DFT results

monoclinic CrTiTe$_4$ (space group P2/m, monoclinic) was studied in r2SCAN+rVV10, where its theoretical E$_g$ (1L) equals 0.00 eV.
a (011)-oriented orthorhombic BaDyCuTe$_3$ surface (space group Cmcm, orthorhombic) (top layer Cu, then Te, from the bulk band edges) was studied in r2SCAN+rVV10 (remark: 4f levels left out), where its IP equals 5.0 eV.
The (11-20) surface of BaGe7P12 (space group R-3) (ending in half a plane of BaGe over P) was studied in r²SCAN, where its γ$_{surf}$ equals 0.8 J/m².
Within r²SCAN, a (100)-oriented tetragonal LaNiRhSbP surface (space group P4/nmm, tetragonal) (top layer LaNiRhSbP, then LaNiRhSbP) is found to have a γ$_{surf}$ of 1.1 J/m².
Within r2SCAN+rVV10, a self-trapped electron in Cu2HgSiTe3S (space group Cm) (remark: no self-trapped carrier was found) is found to have a self-trapping energy E$_{ST}$ of 0.00 eV.
Within r²SCAN, a (100)-oriented cubic Fe$_2$NiGa surface (space group F-43m, cubic) (top layer FeNi, then FeGa and, on the other side, top layer FeGa, then FeNi) is found to have a mean E$_{surf}$ of 2.24 J/m² and a mean direction-averaged surface stress (tensile positive) of 3.2 N/m.
Within r2SCAN+rVV10, a (10-11)-oriented rhombohedral In$_3$Te$_4$ surface (space group R-3m, rhombohedral) (top layer a half layer of In, then Te, Te, In and In) is found to have a mean tensile surface stress (τ$_{11}$ + τ$_{22}$)/2 of 0.4 N/m.
Interstitial Y in LaY7O12 (space group C2/c) was studied in r2SCAN with HSE06 band edges (remark: further charges may be stable), where its ε(+3/+2) − E$_v$ equals 3.89 eV, its E$_c$ − ε(+3/+2) equals 1.68 eV, its ε(+2/+1) − E$_v$ equals 4.40 eV, its E$_c$ − ε(+2/+1) equals 1.17 eV, its ε(+1/−1) − E$_v$ equals 4.79 eV and its E$_c$ − ε(+1/−1) equals 0.78 eV.
Within r2SCAN with HSE06 band edges, a rhodium self-interstitial in orthorhombic RhSbS$_3$ (space group Pnma, orthorhombic) (at the allowed chemical potentials that minimize its formation energy) (remark: further charges may be stable) is found to have a formation energy with the Fermi level at midgap of 1.93 eV.
a (010)-oriented triclinic C$_{10}$H$_{12}$CdN$_4$O$_4$ surface (space group P-1, triclinic) (top layer H, then C, 2 H and C, from the bulk band edges) was studied in HSE, where its IP equals 6.2 eV.
Within HSE, a (101)-oriented tetragonal In$_3$GaSb$_4$ surface (space group I-42m, tetragonal) (top layer a half layer of Sb, then In, from the bulk band edges) is found to have an E$_{vac}$ − E$_{CBM}$ of 4.2 eV.
monoclinic Nb$_2$VS$_6$ (space group C2/m, monoclinic) was studied in r2SCAN+rVV10, where its layer thickness between outermost atomic planes equals 3.04 angstrom, its strain ε of the layer when freed from the bulk equals 0.0 %, its interlayer spacing in the crystal equals 6.01 angstrom and its shortest distance between atoms in adjacent layers equals 3.61 angstrom.